DFT results

1. Zr2HfCN2(110) surface (I4/mmm), 6.9 Å film: hybrid DFT (HSE06) calculated Eg 0.00 eV
2. AlPd2Zr2Sb(110) surface (I-42d), 6.6 Å film: hybrid DFT (HSE06) calculated Eg 0.00 eV
3. LaSb2O4Cl (P4/mmm): hybrid DFT (HSE06) calculated Eg 1.44 eV
4. Ta5Mo4Ni (P4/mmm), (101) surface, 9.4 Å film: HSE12s calculated Eg 0.00 eV
5. ZnCu2GeTe2Se2 (Fmm2): DFT-PBEsol calculated Eg 0.00 eV
6. MoCu (P4/mmm), (110) surface, 5.4 Å film: HISS calculated Eg 0.00 eV
7. Zr2Ti3C2N3(100) surface (C2/m), 4.5 Å film: vdW-DF-cx calculated Eg 0.00 eV
8. Ga2In2S3Se (Cm), ultrathin sheet, 1 layer: HSE06@PBE calculated Eg 2.77 eV
9. SrBa, (001)-oriented slab, about 10 Å thick, with Ca for the outermost Sr: hybrid DFT (HSE06) calculated Eg 0.00 eV
10. RuKO3(010) surface (P2_1/c), 8.2 Å film: N12-SX (remark: doubtful: the cells may be in different spin or electronic states, so their differences needn't come from the stated change) calculated Eg 2.30 eV
11. Al3RuNb2, (10-10)-oriented slab, about 13 Å thick (on the ordered crystal's own axes): hybrid DFT (HSE06) calculated Eg 0.00 eV
12. PdFeYSi2(100) surface (I-4m2), 5.9 Å film: PBEsol+DMFT calculated Eg 0.00 eV
13. PdNi2Al3 (P4/mmm), (110) surface, 4.1 Å film: HSE03 calculated Eg 0.00 eV
14. CuBaAs(100) surface (I4_1md), 11.0 Å film: optPBE-vdW calculated Eg 0.00 eV
15. Pb5S2I6 (C2/m): hybrid DFT (HSE06) calculated Eg 2.45 eV; vs measured: optical gap 2.0 eV (single crystal, 298 K, approximate value, reflectance)
16. TlO3Cl (R3m): hybrid DFT (HSE06) (remark: doubtful: it relaxed to a cell whose proportions differ from the given one's by over 8%) calculated Eg 5.48 eV